## OH-terminated amorphous Ta2O5 (4.7 OH nm⁻²), C atom (in C8H19N2Ta; bonded to 2 H, N and C; C-N 1.47 Å, C-C 1.52 Å) of the adsorbed product of the step O-H* + O-Ta(NtBu)(NEt2)2* → (O)2Ta(NtBu)(NEt2)* + HNEt2 (earlier: Ta(NtBu)(NEt2)3 binds at O-H and loses NEt2 as HNEt2), coverage = 0.79/nm2
r2SCAN ΔSCF on r2SCAN+rVV10 geometries results
remark: its lab check passed, but had no case like this; one small patch, and a learned potential made the glass; the surface is metastable, as it has a lower form; the product may have lower forms
C 1s BE (vs. E_vac of the adsorbate-free surface, one-point calibration to experiment): 290.04 eV

## In-Ga-Zn oxide (amorphous, 5:1:3 metal atomic ratio), Zn atom (bonded to 4 O at 1.89 to 2.15 Å), melt-quench model no. 6, without defects
LAK on r2SCAN geometries results
remark: such values missed their lab check; a learned potential made the glass
C_Q(⁶⁷Zn): -24.7 MHz

## the gas-phase protolysis Rh(MeCp)(chd) + CH3SH → Rh(CH3S)(chd) + MeCpH, MeCpH: 1-methylcyclopentadiene, chd: 1,3-cyclohexadiene
ωB97X-D3(BJ) results
length of the reacting Rh–C bond in the first reactant: 2.20 Å
Rh–C Mayer bond order in the first reactant (reacting bond): 1.85
q(Rh) (Hirshfeld, reactant 1): 0.33 e
H–S interatomic distance for the bond undergoing reaction in the second reactant: 1.34 Å
MBO(H–S) for the reacting bond in the second reactant: 0.98

## phosphorus substituting for silicon with added hydrogen close to the interface between HfO2 and Si(001), 3.1 Å beneath the top (001) surface of Si in contact with HfO2, interface 1
r2SCAN results
remark: one site in one model; its depth differs with its charge; not checked against measurements
defect passivation energy with chemical potentials set by H2 molecules (Fermi energy at Si midgap, negative if exothermic): -0.36 eV

## gaseous Co(CO)(NO)(NMe3)⁻, doublet, anion of: carbonyl(nitrosyl)(trimethylamine)cobalt
ωB97X-D3(BJ) results
vibrational zero-point energy: 3.715 eV

## cubic AsGa, As–B complex (As_{Ga}–B_{Ga}), lowest-energy structure taken separately for each charge
HSE06 results
E(+2/+1) - E_VBM: 0.37 eV
pressure coefficient of ε(+2/+1) − EV: 5 meV/GPa
pressure coefficient of the energy separation from the (+2/+1) level up to the CBM: 112 meV/GPa

## CoF2(110) surface, reaction Co* + 2 F* + Hhfac(g) → Co vacancy + CoF(hfac)(g) + HF(g) at a top Co atom (originally bonded to 5 F), lateral cell area of 1.25 nm²
HSE06-D3(BJ)//r2SCAN+rVV10 results
remark: r2SCAN+rVV10 missed its lab check on which materials etch
ΔE_overall per atom removed: 3.43 eV

## reaction of the HF2⁻ anion with SnF3–OSn(OH)3 (model compound for SnO2) that cleaves the Sn–O linkage in water, microsolvated by 3 extra waters, 1 mol/L etchant, metal binds the entering ligand first
ωB97M-V/C-PCM//B3LYP-D4 results
remark: this method missed its lab check; the change with temperature is unreliable; the metal has fewer neighbors than in many solids, so may react far more easily than its film; the metal may hold too few waters; ωB97M-V's barriers on metals are below measured ones; forms with a further bridge, which can be much lower, were left out
log10 of the Eyring rate constant per bond (s⁻¹) at 80 °C and 1 M etchant: 1.0

## an O dangling bond (backed by one Ge) with Cl in place of the O near the interface of GeO2 on Ge(001), 5.0 Å into the amorphous GeO2 from interface 2
HISS results
remark: one site in one model; not checked against measurements
ΔE_rxn for passivation against Cl2 and O2 molecules at a mid-gap EF of Ge (negative exothermic): -1.33 eV

## polar Pca2₁ HfO2 containing Er on 6.25% of cation sites together with compensating O-site vacancies on 1.56% of O sites, (001) film, -2% epitaxial strain, one Hf30Er2O63 SQS supercell
HSE06 on r2SCAN+rVV10 geometries results
remark: not checked against measurements; 4f levels left out
calculated electronic band gap (counting any defect levels): 4.90 eV

## hydroxylated wurtzite ZnO(0001) (5.6 bridging OH/nm²), surface Zn atom (bonded to 3 O, and to O of the adsorbate; 1.4 Å below the adsorbate-free surface's top heavy atom) beside intact adsorbed acetylacetone (enol), coverage = 0.92/nm2
PBEsol ΔSCF on r2SCAN+rVV10 geometries results
remark: the slab has an unscreened polarization field; the slab's own field lowers the top's lines by roughly 0.2 eV against the substrate's; its calibration, in a metal, may not carry over; at best metastable, as a reacted form is lower; a bond of the surface opens
Zn 2p3/2 BE (vs. E_vac of the adsorbate-free surface, one-point calibration to experiment): 1024.44 eV

## reaction AlH3(N(CH3)3)* → AlH2(N(CH3)3)* + H* on Al-terminated γ-TiAl(110) precovered with 6.6 I per nm², simulation cell of 1.37 nm² in the surface plane
optB88-vdW//rev-vdW-DF2 results
remark: the same calculation in rev-vdW-DF2 missed its lab check on clean surfaces' barriers; the surface itself rearranges; the layer rearranges into a higher form than its reference, and a lower one may exist; may include a further rebuilding of the surface; any barrier to entering the layer is left out; no saddle was found on the path; the top lies below the separated reactants or products
E_max of the proposed path vs. gas-phase reactant: -0.82 eV

## 2H-phase WSe2 (P63/mmc) with 4.17% Tc-for-W substitution (dopant concentration 6.7×10²⁰ cm⁻³), bulk layered host, neutral dopants in periodic supercell geometry, lattice held at undoped r2SCAN+rVV10 values, site sym. mm2, w/o SOC
r2SCAN on r2SCAN+rVV10 geometries results
remark: not checked against measurements; another form is close in energy, and other methods may prefer it
Tc d-band center (minority spin, in the conduction band) relative to the valence band maximum: 1.41 eV
E − EV at the bottom of the minority-spin Tc d conduction-band level: 1.11 eV
highest energy of the minority-spin Tc d-like states in the conduction band above the top of the valence band: 1.64 eV
occupied fraction of the Tc d-derived minority-spin level inside the conduction band: 0.0 %
share on Tc of the minority-spin Tc d level in the conduction band: 30 %

## zinc-blende GaP, Rh at the Ga position (Rh_{Ga}), net magnetization 0 μB (q = +2), 1 μB (q = +1)
HISS results
remark: such values missed their lab check
vertical photoluminescence energy for electron capture at charge +2: 2.25 eV
optical ionization energy (vertical) for hole detrapping from charge +2: 0.30 eV

## bixbyite In2O3 (space group Ia-3), Zn on In's site next to a vacancy of In, on the In site with 6 O neighbours at a mean 2.18 Å and the In site with 6 O neighbours at a mean 2.19 Å, net spin 2 μB at charge 0 and 1 μB at charge -1
r2SCAN results
remark: this method missed its lab check
E(0/-1) - E_VBM: 0.95 eV
E_CBM - E(0/-1): 0.72 eV

## hydroxylated m-ZrO2(-111) slab with 4.5 bridge-bonded OH per nm² of surface, surface O atom (bonded to H and 2 Zr, and to Si of the adsorbate; 0.2 Å above the adsorbate-free surface's top heavy atom) beside intact adsorbed trisilylamine, coverage = 0.75/nm2
r2SCAN ΔSCF on r2SCAN+rVV10 geometries results
remark: its lab check passed, but had no case like this
O 1s BE (vs. E_vac of the adsorbate-free surface, one-point calibration to experiment): 536.80 eV
XPS chemical shift of O 1s from the substrate component: 2.14 eV
O 1s CLS in the initial-state approximation, relative to the substrate peak: 0.99 eV
ΔBE_final(O 1s) vs. substrate peak: 1.15 eV

## Pt-Al compound PtAl2 (space group No. 225), nitrogen displaced off-center from the platinum lattice site
RPBE results
remark: not checked against measurements; a lower pair with a displaced host atom isn't counted
formation energy relative to the most stable N site in the extreme Pt-rich limit, where a native defect has zero formation energy: 0.37 eV

## tetragonal (P42/nmc) Hf0.5Zr0.5O2 co-doped with Al on 3.12% and Gd on 3.12% of the cation sites, with compensating vacancies on 1.56% of the O sites, stress-free, Hf15Zr15AlGdO63 SQS supercell, one configuration
PBEsol results
remark: not checked against measurements; the tetragonal cell is distorted, and is tetragonal only on average
mean high-frequency relative permittivity: 5.26

## TiN(111)/orthorhombic Hf0.5Zr0.5O2/TiN(111) stack, Ti atom (bonded to 5 N at 2.04 to 2.13 Å and 1 O at 2.24 Å; bonded to the added O; 2.3 Å into the electrode from the electrode's outer plane that the polarization points away from) at O on N's site (3.5 Å into the electrode from the electrode's outer plane that the polarization points towards) in a stack
LAK ΔSCF on r2SCAN geometries results
remark: atoms' shifts narrowly missed their lab check; one small model of the interface; the stack's own moments are left out
XPS binding-energy shift of Ti 2p from the same atom's defect-free value: -0.10 eV

## In-Ga-Zn oxide (amorphous, 2:3:1 metal atomic ratio), O atom (neighbours Ga at 1.88 Å (which has 5 O), Ga at 1.89 Å (5 O), In at 2.21 Å (6 O)), pristine, quenched model 6, 1 eV broadening, energies calibrated against the measured ZnO peak
r2SCAN with half a core hole results
remark: such values missed their lab check; a learned potential made the glass
leading-edge position of the O K-edge XAS at σ_abs = 0.25 Mb: 532.34 eV
O K-edge absorption centroid position in the 528–548 eV window: 538.98 eV
position of the 1st of 3 absorption peaks at the O K edge: 534.5 eV
O K-edge absorption peak energy (2nd of 3 peaks): 537.1 eV
O K-edge XAS peak energy E_peak (3rd of 3): 540.7 eV

## perovskite CaTiO3 with 1 Ca replaced by Bi and 1 Ti by Sc in a supercell of 8 formula units, stress-free P1 structure, one SQS configuration, axes of the pseudocubic cell with a ≤ b ≤ c
PBEsol on r2SCAN+rVV10 geometries results
remark: this method missed its lab check
ε∞,aa: 6.08
optical dielectric constant along the b axis: 6.06
optical dielectric constant along the c axis: 6.09

## isolated Pt adatom at the B-type step (triangular microfacet) on Co(0001)
RPBE results
remark: the adatom is metastable, as it's lower once it enters or rearranges the surface
E(step foot) − E(terrace): -0.749 eV

## initially uncovered monoclinic-phase WO3 (001) facet following adsorption of 2.8 HF per square nanometre, lateral cell area of 1.08 nm²
HSE06//r2SCAN+rVV10 results
E_vac(modified) − E_vac(unmodified), each relative to the potential deep in the slab: 0.16 eV

## amorphous Si52N56H16 (a model of Si-rich SiN:H at 13 at.% H concentration), reaction Si-H + H2 → Si-H + H2 of one molecule with one Si-H bond, at one 1.5 Å bond picked for a low transition state, with the attacked Si bonded to 1 H, 1 N and 2 Si, and the leaving H to 1 Si
rev-vdW-DF2 on r2SCAN+rVV10 geometries results
remark: not checked against measurements; the glass is a bond-switching model
relative energy ΔE of the reactant complex (free gas + empty glass = 0): 1.37 eV

## monoclinic (P21/c) ZrO2 with Mg on 6.25% of the cation sites and Mo on 6.25% of the cation sites, stress-free, one quasi-random Zr28Mg2Mo2O64 cell
r2SCAN results
remark: not checked against measurements
smallest pseudocubic lattice constant: 5.132 Å
second-longest pseudocubic lattice parameter: 5.195 Å
largest pseudocubic lattice parameter: 5.320 Å

## MgO (space group Fm-3m), B on Mg's site next to F on O's site, charge -1, spin 1/2, about Cs symmetry, nucleus: B with 1 O at 1.41 Å and 3 Mg at 2.25 to 2.50 Å, part of the defect and with the most spin
r2SCAN on HSE06 geometries results
remark: in a test radical the isotropic part was over 25% off the all-electron value
¹¹B isotropic HFCC: 274 MHz
A_dip(¹¹B) (A∥ = A_iso + 2A_dip): 44.3 MHz

## anatase (O2Ti), Ni at the Ti position (Ni_{Ti}), net magnetization 2 μB (q = +2), 1 μB (q = +1)
HISS results
remark: the same atoms are lower as another defect
mass-weighted displacement ΔQ between charge states +2 and +1: 2.50 amu^½ Å
largest atomic displacement between the +2 and +1 charge states: 0.26 Å

## amorphous InGaZnO4 (a-InGaZnO4), Ga atom (neighbours O at 1.88, 1.88, 1.92 and 2.03 Å; H at 1.69 Å; nearest metal Ga at 3.01 Å; 1.69 Å from the defect) at an O vacancy holding one H (charge -1; as H on metal; the missing O was bonded to 1 In, 1 Ga and 1 Zn; nearest metals Ga at 1.7 Å, Zn at 1.7 Å, In at 2.4 Å, Ga at 2.6 Å and In at 2.9 Å)
LAK ΔSCF on r2SCAN geometries results
remark: not checked against measurements; a learned potential made the glass; it may ionize in a larger cell; metals trap two of the electrons, and in HSE06 such forms are almost never as stable as charge +1; without the cell's charged background, about 0.2 eV higher per unit of positive charge
Ga 2p core-level shift (CLS) from the mean Ga binding energy in the pristine film: -0.37 eV

## zinc-blende AlP (space group F-43m), La on Al's site, neutral, 1e20 defects/cm³
HSE06 (partly with r2SCAN force constants) + T-matrix and Boltzmann transport results
remark: the same calculation in r2SCAN missed its lab check; from a small supercell, whose images affect the defect strongly
lattice thermal conductivity at 300 K with a boundary scattering length of 20 nm: 10.8 W m⁻¹ K⁻¹
lattice thermal conductivity at 300 K with a boundary scattering length of 100 nm: 20.8 W m⁻¹ K⁻¹
lattice thermal conductivity at 300 K with a boundary scattering length of 1000 nm: 29.8 W m⁻¹ K⁻¹

## amorphous In-Zn mixed oxide with a molar In-to-Zn ratio of 2:1, Zn atom (bonded to 4 O at 1.90 to 2.09 Å) (the higher in coupling of 2 such), melt-quench model no. 7, without defects
r2SCAN with semicore states results
remark: such values missed their lab check; a learned potential made the glass
C_Q(⁶⁷Zn): -21.7 MHz

## hydrogen interstitial (H_i) in amorphous In-Si oxide with In:Si = 14:1
HSE06 (relaxed in HSE06) results
remark: a learned potential made the glass; not checked against measurements; some of its traps are shallow in r2SCAN, and may ionise in a larger cell
standard deviation over sites of the energy difference ΔE (hydroxyl adjacent to two trapped electrons minus hydride) at charge -1: 0.33 eV

## orthorhombic Sb2Se3, interstitial Cu atom (Cu_{i})
r2SCAN+rVV10 results
Q_Bader(Cu), q = +3: 0.45 e
Q_Bader(Cu), q = +1: 0.36 e
Q_Bader(Cu), q = -1: 0.29 e